Computed values

* gaseous Mg(NH2)(OtBu), name: amido(tert-butoxo)magnesium: binary-encounter-Bethe (BEB) theory on G0W0 levels//ωB97X-D3(BJ) (remark: not checked against measurements) total electron-impact ionization cross section at 10 eV 0.257 Å², total electron-impact ionization cross section at 12 eV 1.01 Å², total electron-impact ionization cross section at 15 eV 3.09 Å², total electron-impact ionization cross section at 20 eV 7.55 Å², total electron-impact ionization cross section at 30 eV 13.7 Å², total electron-impact ionization cross section at 50 eV 18.6 Å²
* gaseous Ti(CH2Ph)Cl3, name: (benzyl)trichlorotitanium: binary-encounter-Bethe (BEB) theory on Hartree-Fock orbitals with an ωB97M-V threshold (remark: not checked against measurements) total electron-impact ionization cross section at 10 eV 0.327 Å², total electron-impact ionization cross section at 12 eV 1.01 Å², total electron-impact ionization cross section at 15 eV 3.29 Å², total electron-impact ionization cross section at 20 eV 9.16 Å², total electron-impact ionization cross section at 30 eV 17.5 Å², total electron-impact ionization cross section at 50 eV 24.6 Å²
* gaseous Si(NHtBu)2, name: bis(tert-butylamido)silicon: binary-encounter-Bethe (BEB) theory on G0W0 levels//ωB97X-D3(BJ) (remark: not checked against measurements) total electron-impact ionization cross section at 10 eV 0.723 Å², total electron-impact ionization cross section at 12 eV 1.85 Å², total electron-impact ionization cross section at 15 eV 5.16 Å², total electron-impact ionization cross section at 20 eV 12.5 Å², total electron-impact ionization cross section at 30 eV 22.9 Å², total electron-impact ionization cross section at 50 eV 31.0 Å²
* gaseous ZnMe(nBu), name: butyl(methyl)zinc: binary-encounter-Bethe (BEB) theory on G0W0 levels//ωB97X-D3(BJ) (remark: not checked against measurements) total electron-impact ionization cross section at 10 eV 0.158 Å², total electron-impact ionization cross section at 12 eV 0.642 Å², total electron-impact ionization cross section at 15 eV 2.59 Å², total electron-impact ionization cross section at 20 eV 6.58 Å², total electron-impact ionization cross section at 30 eV 12.4 Å², total electron-impact ionization cross section at 50 eV 17.1 Å²
* gaseous SbH2(OSiMe3), name: dihydrido(trimethylsiloxo)antimony: binary-encounter-Bethe (BEB) theory on Hartree-Fock orbitals with an ωB97M-V threshold (remark: not checked against measurements) total electron-impact ionization cross section at 10 eV 0.0970 Å², total electron-impact ionization cross section at 12 eV 0.673 Å², total electron-impact ionization cross section at 15 eV 2.31 Å², total electron-impact ionization cross section at 20 eV 6.59 Å², total electron-impact ionization cross section at 30 eV 12.5 Å², total electron-impact ionization cross section at 50 eV 17.1 Å²
* gaseous P(OEt), name: ethoxophosphorus: binary-encounter-Bethe (BEB) theory on G0W0 levels//ωB97X-D3(BJ) (remark: not checked against measurements) total electron-impact ionization cross section at 10 eV 0.329 Å², total electron-impact ionization cross section at 12 eV 0.782 Å², total electron-impact ionization cross section at 15 eV 1.85 Å², total electron-impact ionization cross section at 20 eV 4.23 Å², total electron-impact ionization cross section at 30 eV 7.72 Å², total electron-impact ionization cross section at 50 eV 10.5 Å²
* gaseous PCl2(hmds), name: (bis(trimethylsilyl)amino)dichlorophosphine: binary-encounter-Bethe (BEB) theory on Hartree-Fock orbitals with an ωB97M-V threshold (remark: not checked against measurements) total electron-impact ionization cross section at 10 eV 0.174 Å², total electron-impact ionization cross section at 12 eV 0.704 Å², total electron-impact ionization cross section at 15 eV 3.44 Å², total electron-impact ionization cross section at 20 eV 11.3 Å², total electron-impact ionization cross section at 30 eV 22.6 Å², total electron-impact ionization cross section at 50 eV 31.7 Å²